## monoclinic gallium oxide, Hf–Zn defect pair (Hf_Ga–Zn_Ga), charge +1, spin 1/2, on the Ga site with 4 O at a mean 1.84 Å and the Ga site with 6 O at a mean 2.00 Å, about C1 symmetry, nucleus: O with 3 Ga at 1.87 to 2.03 Å, 2.38 Å from the atom with the most spin
r²SCAN on HSE06 geometries results
¹⁷O nuclear quadrupole coupling e²Qq/h: 0.72 MHz
integrated spin magnetization in the atom's Voronoi volume: 0.274 electrons

## ordered Hf0.5Zr0.5O2 (Pc), C–W defect pair (C_O–W_Hf), polar orthorhombic phase, Hf and Zr in alternate (001) planes, charge -1, spin 1/2, on the O site with 1 Hf and 2 Zr at a mean 2.11 Å, about C1 symmetry, nucleus: O with 1 Hf at 2.04 Å, 1 W at 2.09 Å and 1 Zr at 2.11 Å, 2.09 Å from the atom with the most spin
r²SCAN on HSE06 geometries results
¹⁷O nuclear quadrupole coupling e²Qq/h: -2.27 MHz
integrated spin magnetization in the atom's Voronoi volume: 0.053 electrons

## bixbyite indium oxide (Ia-3), Mo–vacancy defect pair (Mo_In–Vac_In), charge +1, spin 1/2, on the In site with 6 O at a mean 2.18 Å and the In site with 6 O at a mean 2.19 Å, about C1 symmetry, nucleus: O with 4 In at 2.16 to 2.22 Å, 2.66 Å from the atom with the most spin
DD-PBE0 on HSE06 geometries results
remark: this charge is never the stable one; the sign means little, as η is near 1
¹⁷O nuclear quadrupole coupling e²Qq/h: -1.41 MHz

## m-hafnium oxide, Zr–N defect pair (Zr_Hf–N_i), charge 0, spin 1/2, about C1 symmetry, nucleus: O with 3 Hf at 2.15 to 2.24 Å and 1 Zr at 2.27 Å, 2.76 Å from the atom with the most spin
r²SCAN on HSE06 geometries results
remark: this charge is never the stable one
¹⁷O nuclear quadrupole coupling e²Qq/h: -0.67 MHz
integrated spin magnetization in the atom's Voronoi volume: 0.032 electrons

## monoclinic zirconia (P21/c), Al–C defect pair (Al_Zr–C_O), charge 0, spin 1/2, on the O site with 3 Zr at a mean 2.09 Å, about C1 symmetry, nucleus: O with 1 C at 1.45 Å and 3 Zr at 2.15 to 2.29 Å, 1.45 Å from the atom with the most spin
r²SCAN on HSE06 geometries results
remark: this charge is never the stable one
¹⁷O nuclear quadrupole coupling e²Qq/h: -6.34 MHz
integrated spin magnetization in the atom's Voronoi volume: 0.085 electrons

## rutile GeO2 (P42/mnm), Co on Ge's site, charge 0, spin 1/2, about D2h symmetry, nucleus: O with 1 Co at 1.87 Å and 2 Ge at 1.89 Å, 1.87 Å from the atom with the most spin, mean of 2 alike
r²SCAN on HSE06 geometries results
¹⁷O nuclear quadrupole coupling e²Qq/h: 7.69 MHz
integrated spin magnetization in the atom's Voronoi volume: 0.051 electrons

## corundum (alumina), Ir dopant on an Al site, charge +3, spin 3/2, about C3 symmetry, nucleus: O with 4 Al at 1.78 to 1.99 Å, 3.79 Å from the atom with the most spin, mean of 3 alike
r²SCAN on HSE06 geometries results
¹⁷O nuclear quadrupole coupling e²Qq/h: 2.10 MHz
integrated spin magnetization in the atom's Voronoi volume: 0.011 electrons

## ZrSiO4 (I41/amd), vacancy of O next to interstitial H, charge 0, spin 1/2, about Cs symmetry, nucleus: O with 1 Si at 1.63 Å and 2 Zr at 2.18 to 2.20 Å, 2.18 Å from the atom with the most spin
PBEsol on HSE06 geometries results
remark: this charge is never the stable one; the sign means little, as η is near 1
¹⁷O nuclear quadrupole coupling e²Qq/h: 2.63 MHz

## hafnium silicate (I41/amd), vanadium dopant on a Hf site, charge -1, spin 1, about Cs symmetry, nucleus: O with 1 Si at 1.62 Å, 1 Hf at 2.10 Å and 1 V at 2.28 Å, 2.28 Å from the atom with the most spin
PBEsol on HSE06 geometries results
remark: the sign means little, as η is near 1
¹⁷O nuclear quadrupole coupling e²Qq/h: 2.84 MHz

## hexagonal La2O3 (P-3m1), Mn on La's site, charge +2, spin 1, about C3v symmetry, nucleus: O with 1 Mn at 1.68 Å and 3 La at 2.72 to 2.85 Å, 1.68 Å from the atom with the most spin, mean of 3 alike
r²SCAN on HSE06 geometries results
¹⁷O nuclear quadrupole coupling e²Qq/h: -3.95 MHz
integrated spin magnetization in the atom's Voronoi volume: 0.059 electrons

## anatase (titanium dioxide), vanadium dopant on a Ti site, charge +2, spin 1/2, about C1 symmetry, nucleus: O with 3 Ti at 1.91 to 2.00 Å, 2.72 Å from the atom with the most spin, mean of 2 alike
DD-PBE0 on HSE06 geometries results
remark: a lower, rearranged state exists; the sign means little, as η is near 1
¹⁷O nuclear quadrupole coupling e²Qq/h: -1.06 MHz

## tetragonal rutile tin dioxide, N–Zn defect pair (N_O–Zn_Sn), charge -2, spin 1/2, about C2v symmetry, nucleus: O with 3 Sn at 2.06 to 2.09 Å, 2.96 Å from the atom with the most spin, mean of 4 alike
r²SCAN on HSE06 geometries results
¹⁷O nuclear quadrupole coupling e²Qq/h: 6.24 MHz
integrated spin magnetization in the atom's Voronoi volume: 0.012 electrons